First-principles data

crystal & case & method & remark & In 1s binding energy shift without final-state effects, relative to the In average in the defect-free film [eV] & In 1s binding energy shift in the initial-state approximation, relative to the same atom without the defect [eV] \\
\hline
amorphous InGaZnO_x (In/Ga/Zn molar ratio 10/1/1) & In atom (bonded to 6 O; 3.79 Å from the defect) at two interstitial H from a split H2 (charge 0; as one H on metal and a hydroxyl; the metals nearest to either H are In at 1.9 Å, In at 2.0 Å, In at 2.5 Å, In at 2.6 Å and In at 2.7 Å) & r2SCAN & not checked against measurements; a learned potential made the glass; with the core hole its sign may differ & -0.43 & 0.15 \\
amorphous InGaZnO_x (In/Ga/Zn molar ratio 3/2/1) & In atom (bonded to 5 O; 2.62 Å from the defect) at interstitial H (charge +1; as a hydroxyl; nearest metals Zn at 2.3 Å, In at 2.4 Å, In at 2.6 Å, In at 2.7 Å and In at 3.5 Å) & r2SCAN & not checked against measurements; a learned potential made the glass; without the cell's charged background, about 0.2 eV higher per unit of positive charge; with the core hole its sign may differ & 0.31 & 0.12 \\